Calculated properties

compound, symmetry, system, experimental value, theory, remark, result
NaZr2BiTe2, R-3m, -, -, HSE06 hybrid DFT, without LO-TO splitting, highest optical phonon frequency at Γ 199 cm^-1
ZnPtSr2N, P4/mmm, in the unit cell of Sr2NiZnN, -, DFT (PBEsol), -, "isotropically averaged Drude plasma energy 5.228 eV; in-plane Drude plasma frequency 4.358 eV; intraband plasma frequency ωp (E ∥ c) 6.634 eV; product of resistivity and electron mean free path, averaged over directions 11.61 10⁻¹⁶ Ω m²; product of resistivity and electron mean free path in the ab plane 17.15 10⁻¹⁶ Ω m²; ρ × λ parallel to the c axis 7.054 10⁻¹⁶ Ω m²"
Hf4GaAlN2, P-6m2, -, -, OFR2, -, N(E) within ~0.2 eV of EF 0.309 states/eV per atom
ZnCu2GeTe2Se2, P1, -, -, r2SCAN meta-GGA, -, theoretical density 5.773 g/cm3; mean nearest-neighbour (NN) spacing 2.455 Å; a 5.810 Å; unit-cell parameter b 5.814 Å; length of lattice vector c 7.058 Å; average distance between Te and its 4 nearest neighbours 2.595 Å
RuNbSi, P-6m2, "(10-10) plane strained biaxially by +3%, remaining dimensions unchanged", -, r2SCAN meta-GGA, -, mean nearest-neighbour (NN) spacing 2.568 Å; shortest center-to-vertex distance in the Ru coordination polyhedron 2.434 Å; first-shell Ru bond distance (max.) 2.468 Å
WZr3, Pm-3n, -, -, HSEsol+SOC, -, N(E) within ~0.2 eV of EF 1.200 states/eV per atom
ZnAu3W2, P4/mmm, -, -, MS2, -, E_f 0.22 eV/atom
In2CuAgTe4, I-4, -, -, PET-OMat-S+D3(BJ) (machine-learned potential), -, V/N 31.6 Å3/atom
HfTiIr6, Fm-3m, -, -, DFT (PBEsol), -, V/N 14.6 Å3/atom
Sc6AlN7, Immm, -, -, r2SCAN meta-GGA, -, directionally averaged hole effective mass (harmonic mean) 0.371 mₑ
Ba2ScTiO6, Fm-3m, -, -, DFT (PBEsol), -, V/N 13.4 Å3/atom
Al5P2As3, I-4m2, -, -, r2SCAN+D4, without LO-TO splitting, highest optical phonon frequency at Γ 455 cm^-1
In2RhAu, P4/mmm, -, -, SevenNet-0 (machine-learned potential), -, frequency of the lowest Γ-point optical mode (negative values denote imaginary frequencies) 12.68 cm^-1
Sn3Ba2O8, C2/m, under biaxial strain of +1.5% in the (001) plane, -, vdW-DF3-opt1, -, V/N 16.5 Å3/atom
KHF2 (potassium bifluoride), R-3m, -, "KHF2 (α, I4/mcm): density = 2.37 g/cm³ (relative density)", r2SCAN meta-GGA, -, theoretical density 1.906 g/cm3; mean nearest-neighbour (NN) spacing 1.516 Å; a 4.056 Å; length of lattice vector c 14.33 Å; avg. NN distance at the K site (6 neighbors) 2.656 Å
NaYSTe, R3m, in the unit cell of YInSTe, -, DFT (PBEsol), without LO-TO splitting, highest optical phonon frequency at Γ 241 cm^-1